Calculated properties

| Compound | Symmetry | System | Theory | Remark | Result |
|---|---|---|---|---|---|
| RhAl | Pm-3m, cubic | free-standing wire, 0.95 nm across and running along [100],, 16 atoms per unit cell, composition Al8Rh8 | DFT-r2SCAN | this method missed its lab check on elements' work functions | work function 4.39 eV |
| Si-terminated Mo3Si(110) with an adlayer of C6H6 | - | supercell area of 1.35 nm² | rev-vdW-DF2 | - | work function at a coverage of 3.0 per nm² 4.21 eV; average net Bader charge on each adsorbate at 3.0 nm^-2 -0.02 e |
| Ir | Fm-3m | free-standing 0.77 nm thick (100) film, 4 atomic layers, with 6.7 N atoms/nm² adsorbed in an ordered layer on the top face | RPBE on rescaled r²SCAN geometries | this method missed its lab check on elements' work functions | (Φ_top + Φ_bottom)/2 5.26 eV |
| Si-terminated TaSi2(10-12) with an adlayer of CH3O | - | supercell area of 1.53 nm² | rev-vdW-DF2 | - | work function at a coverage of 0.7 per nm² 4.49 eV; average net Bader charge on each adsorbate at 0.7 nm^-2 -0.80 e; work function at a coverage of 2.6 per nm² 3.48 eV; average net Bader charge on each adsorbate at 2.6 nm^-2 -0.82 e; work function at a coverage of 3.9 per nm² 3.27 eV; average net Bader charge on each adsorbate at 3.9 nm^-2 -0.82 e |
| pseudomorphic Pd overlayer on Mg(0001) | - | 1 monolayer | r²SCAN+rVV10 | - | work function Φ 4.42 eV; minimum interatomic distance between the first monolayer and substrate Mg 2.58 Å; abs(μ_spin) per atom (Hirshfeld, top layer) 0.00 μB; surface-layer d-band centre with respect to the Fermi level -1.96 eV |
| Mo3Al | Pm-3n, cubic | free-standing wire, 0.79 nm across and running along [100],, 16 atoms per unit cell, composition Al4Mo12 | RPBE on rescaled r²SCAN geometries | this method missed its lab check on elements' work functions | work function 4.00 eV |
| bare Mo(100) following fluorine adsorption, 20.2 × 10¹⁴ cm⁻² F added | - | 0.79 nm² supercell | rev-vdW-DF2//r²SCAN+rVV10 | a rebuilt layer, which a real surface needn't reach; r2SCAN+rVV10 missed its lab check on level shifts; r2SCAN+rVV10's magnetism here may be an artefact | work function 6.35 eV; ΔΦ relative to the unmodified surface 1.99 eV |
| OH/PtSi(011), Si-terminated (axes b < a < c) | - | supercell area of 1.58 nm² | rev-vdW-DF2 | the surface itself rearranges; may be far too high, as forms that rebuild the surface were set aside | work function at a coverage of 6.3 per nm² 4.62 eV; average net Bader charge on each adsorbate at 6.3 nm^-2 -0.80 e; work function at a coverage of 11.4 per nm² 4.50 eV; average net Bader charge on each adsorbate at 11.4 nm^-2 -0.79 e |
| adlayer of MeCp on Hf/N-terminated HfN(100) | - | supercell area of 1.03 nm² | rev-vdW-DF2 | the program warned about an electronic state | work function at a coverage of 2.9 per nm² 3.48 eV; average net Bader charge on each adsorbate at 2.9 nm^-2 -0.65 e; work function at a coverage of 3.9 per nm² 3.81 eV; average net Bader charge on each adsorbate at 3.9 nm^-2 -0.62 e |
| clean (110) facet of Cu | - | full inhibitor layer of (dimethylamino)trimethylsilane (bound by SiMe3(NMe2) → SiC5H14N* + ½ H2), grafting density 1.9 molecules/nm², 1.08 nm² simulation cell | r²SCAN+rVV10 | - | work function 3.14 eV |
| an adlayer of atomic Ru on Ru(0001) | - | 1.02 nm² cell | rev-vdW-DF2 | - | work function at a coverage of 1.0 per nm² 4.90 eV; average net Bader charge on each adsorbate at 1.0 nm^-2 -0.05 e; work function at a coverage of 15.7 per nm² 5.22 eV; average net Bader charge on each adsorbate at 15.7 nm^-2 -0.05 e |
| pseudomorphic Zn overlayer on Pd(110) | - | 3 atomic layers thick | r²SCAN+rVV10 | the program warned about an electronic state; the slab's magnetism may be an artefact | work function Φ 4.00 eV; minimum interatomic distance between the first monolayer and substrate Pd 2.47 Å; net Bader charge per atom of the first layer 0.33 e; abs(μ_spin) per atom (Hirshfeld, top layer) 0.00 μB |